With r2SCAN with HSE06 band edges, we obtain for Cd/ZnTe (001) (remark: this method failed a lab check: a barrier's change between two contacts on one III–V crystal; this method failed a lab check: a barrier's change between two nitrides or other such compounds on Si or Ge) an Ec − EF at the interface of 1.15 eV and an EF − Ev at the interface of 0.810 eV.
With r2SCAN+rVV10 with HSE06 band edges, we obtain for cubic MgO (100) contacted by cubic CuAu3 (100) (remark: this method failed a lab check: a barrier's change between two metals on one substrate) an Ec − EF at the interface of 3.64 eV and an EF − Ev at the interface of 3.05 eV.
With r2SCAN+rVV10 with HSE06 band edges, we obtain for cubic HfO2 (111) contacted by tetragonal NbAs (101) (remark: this method failed a lab check: a barrier's change between two metals on one substrate) an Ec − EF at the interface of 1.73 eV and an EF − Ev at the interface of 3.70 eV.
With r2SCAN+rVV10 with HSE06 band edges, we obtain for W(110) on ZnO(11−20) (wurtzite structure) an Ec − EF at the interface of -0.165 eV. In experiments on W on ZnO, the Schottky barrier for electrons is 0.49 eV ((0001) face, UV ozone cleaned, air exposed; ideality factor 3.2, I-V).
Calculations on cubic BaSnO3 (100) contacted by rhombohedral Pt3Te4 (0001) with r2SCAN+rVV10 with HSE06 band edges (remark: this method failed a lab check: a barrier's change between two metals on one substrate) yield an Ec − EF at the interface of 0.807 eV and an EF − Ev at the interface of 1.78 eV.
With r2SCAN+rVV10 with HSE06 band edges, we obtain for trigonal La2O3 (01-11) contacted by cubic Pt (110) (remark: this method failed a lab check: a barrier's change between two metals on one substrate) an Ec − EF at the interface of 2.82 eV and an EF − Ev at the interface of 2.45 eV.
With r2SCAN+rVV10 with HSE06 band edges, we obtain for trigonal CaMg2Bi2 (0001) contacted by hexagonal Hf (0001) (remark: this method failed a lab check: a barrier's change between two metals on one substrate) an Ec − EF at the interface of 0.418 eV.
With r2SCAN+rVV10 with HSE06 band edges, we obtain for monoclinic Sr2B2O5 (001) contacted by orthorhombic Ru4Si3 (001) (remark: this method failed a lab check: a barrier's change between two metals on one substrate) an Ec − EF at the interface of 1.78 eV and an EF − Ev at the interface of 4.39 eV.
With r2SCAN+rVV10 with HSE06 band edges, we obtain for cubic CdTe (110) contacted by cubic Fe4N (110) (remark: this method failed a lab check: a barrier's change between two metals on one substrate) an Ec − EF at the interface of 0.163 eV and an EF − Ev at the interface of 1.13 eV.
With r2SCAN+rVV10 with HSE06 band edges, we obtain for trigonal Te (10-10) contacted by cubic TaN (100), lattice match 2 (remark: this method failed a lab check: a barrier's change between two metals on one substrate) an Ec − EF at the interface of -0.0332 eV and an EF − Ev at the interface of 0.445 eV.
Calculations on orthorhombic Ag2BaSnS4 (010) contacted by tetragonal In (110), lattice match 3 with r2SCAN+rVV10 with HSE06 band edges (remark: this method failed a lab check: a barrier's change between two metals on one substrate) yield an Ec − EF at the interface of 0.496 eV and an EF − Ev at the interface of 0.825 eV.
With r2SCAN with HSE06 band edges, we obtain for Li/InGaP2 (110) (remark: this method failed a lab check: a barrier's change between two contacts on one III–V crystal; this method failed a lab check: a barrier's change between two nitrides or other such compounds on Si or Ge) an Ec − EF at the interface of -0.157 eV and an EF − Ev at the interface of 1.89 eV.
Calculations on cubic MgSe (100) contacted by cubic TiN (100) with r2SCAN+rVV10 with HSE06 band edges (remark: this method failed a lab check: a barrier's change between two metals on one substrate) yield an Ec − EF at the interface of 0.403 eV and an EF − Ev at the interface of 2.13 eV.
Calculations on Pm-3m YbPd(110) on F-43m CdS(110) with r2SCAN+rVV10 with HSE06 band edges (remark: this method failed a lab check: a barrier's change between two metals on one substrate) yield an Ec − EF at the interface of -0.0454 eV and an EF − Ev at the interface of 2.16 eV.
With r2SCAN+rVV10 with HSE06 band edges, we obtain for hexagonal CdS (11-20) contacted by cubic V3Si (110) (remark: this method failed a lab check: a barrier's change between two metals on one substrate) an Ec − EF at the interface of -0.0432 eV and an EF − Ev at the interface of 2.23 eV.
Calculations on NbSi2/BAs (110) with r2SCAN with HSE06 band edges (remark: this method failed a lab check: a barrier's change between two contacts on one III–V crystal; this method failed a lab check: a barrier's change between two nitrides or other such compounds on Si or Ge) yield an Ec − EF at the interface of 1.15 eV and an EF − Ev at the interface of 0.606 eV.
With r2SCAN+rVV10 with HSE06 band edges, we obtain for Pnma NiGe(101) on Fm-3m K2Te(110) (remark: this method failed a lab check: a barrier's change between two metals on one substrate) an Ec − EF at the interface of 0.786 eV and an EF − Ev at the interface of 2.00 eV.
Calculations on Ni/AlSb (001) with r2SCAN with HSE06 band edges (remark: this method failed a lab check: a barrier's change between two contacts on one III–V crystal; this method failed a lab check: a barrier's change between two nitrides or other such compounds on Si or Ge) yield an Ec − EF at the interface of 0.976 eV and an EF − Ev at the interface of 0.595 eV.
Calculations on SiC (100) (F-43m) contacted by cubic Pd (100) with r2SCAN+rVV10 with HSE06 band edges (remark: this method failed a lab check: a barrier's change between two metals on one substrate) yield an Ec − EF at the interface of 0.614 eV and an EF − Ev at the interface of 1.61 eV. Measurements on Pd on SiC find a Schottky barrier for electrons of 1.2 eV (300 K, n-type, highest reported value).
Calculations on rhombohedral Ba3As2O8 (0001) contacted by hexagonal Re (0001) with r2SCAN+rVV10 with HSE06 band edges (remark: this method failed a lab check: a barrier's change between two metals on one substrate) yield an Ec − EF at the interface of 1.46 eV and an EF − Ev at the interface of 4.81 eV.
With r2SCAN with HSE06 band edges, we obtain for Na on InGaAs2(110) (remark: this method failed a lab check: a barrier's change between two contacts on one III–V crystal; this method failed a lab check: a barrier's change between two nitrides or other such compounds on Si or Ge) an Ec − EF at the interface of -0.336 eV and an EF − Ev at the interface of 0.855 eV.
With r2SCAN+rVV10 with HSE06 band edges, we obtain for orthorhombic GeAsSe (001) contacted by cubic Pb (100) (remark: this method failed a lab check: a barrier's change between two metals on one substrate) an Ec − EF at the interface of 0.648 eV and an EF − Ev at the interface of 1.63 eV.
Calculations on trigonal Ag2BaS2 (0001) contacted by cubic NdZn (100), lattice match 2 with r2SCAN+rVV10 with HSE06 band edges (remark: this method failed a lab check: a barrier's change between two metals on one substrate; 4f levels left out) yield an Ec − EF at the interface of -0.108 eV and an EF − Ev at the interface of 2.10 eV.
Calculations on rhombohedral NaYS2 (0001) contacted by cubic Ag (111), lattice match 2 with r2SCAN+rVV10 with HSE06 band edges (remark: this method failed a lab check: a barrier's change between two metals on one substrate) yield an Ec − EF at the interface of 2.08 eV and an EF − Ev at the interface of 1.10 eV.